Simulation summary

r²SCAN+rVV10 run on Si0.5Ge0.5(100)-(2×1), with one H on each dimer atom, etch step (*Ge)(*Si)Ge(OH)2 + H2O(g) + H2O(g) → (*Ge)Ge(OH)3 + *SiH + H2O(g) (H2O breaking the Ge-Si back bond, with a second H2O as the proton's relay; once the site has reacted with 1 H2O), at the Ge that starts bonded to O at 1.79, O at 1.80, Si at 2.40 and Ge at 2.44 Å, whose 2.40 Å bond breaks, 1.22 nm² cell (remark: one random arrangement of the alloy) finished: Ge-O distance at the transition state (a bond that the reaction forms) = 1.86 Å, O-H distance at the transition state (a bond that the reaction forms) = 1.05 Å, Si-H distance at the transition state (a bond that the reaction forms) = 1.85 Å, O-H distance at the transition state (a bond that the reaction breaks, shorter of two) = 1.20 Å, O-H distance at the transition state (a bond that the reaction breaks, longer of two) = 1.46 Å, Ge-Si distance at the transition state (a bond that the reaction breaks) = 3.74 Å
r²SCAN+rVV10 run on Ge(111), with one H on each top Ge atom, etch step (*Ge)GeH3 + H2O(g) → *GeH + GeH3(OH)(g) (H2O breaking the last Ge-Ge back bond), 1.25 nm² cell finished: Ge-O distance at the transition state (a bond that the reaction forms) = 2.02 Å, Ge-H distance at the transition state (a bond that the reaction forms) = 2.25 Å, O-H distance at the transition state (a bond that the reaction breaks) = 1.01 Å, Ge-Ge distance at the transition state (a bond that the reaction breaks) = 3.14 Å